Computed values

crystal, symmetry, system, method, remark, result
Mn2CuCoSnGe, P-6m2, superlattice with 1/1 periodicity, SCAN, -, density of states within about 0.4 eV of the Fermi energy 0.490 states/eV per atom; spin polarisation of the electronic states near the Fermi level -28.83 %; highest spin moment of any atom 3.623 μB
WSe2, -, "sheet, two layers, parallel, Se over Se", HSE06@PBE, "doubtful: the step to a band edge, which was taken from another method's bands, may not hold here", theoretical band gap Eg 2.00 eV
CoNiSi2Ge2, P4/mmm, superlattice with 2/2 periodicity, DFT (PBE), -, density of states within about 0.4 eV of the Fermi energy 0.311 states/eV per atom
GaAlO3, Cm, -, DFT (PBEsol), -, effective mass of electrons 0.31 m₀
CaMgAsI, Pmm2, -, DFT (PBEsol), -, formation energy -0.90 eV atom⁻¹
ScGaAlBP4, P1, superlattice with 2/2 periodicity, DFT (PBE), -, mean atomic volume 19.3 A^3/atom
MnFeCo2Pt2Ni2, P4/mmm, superlattice with 2/2 periodicity, DFT (PBE), -, formation energy -0.11 eV atom⁻¹
SiTe2, -, "sheet, two layers, parallel, Te over a deeper Te", PBE+D3(BJ), -, theoretical band gap Eg 0.00 eV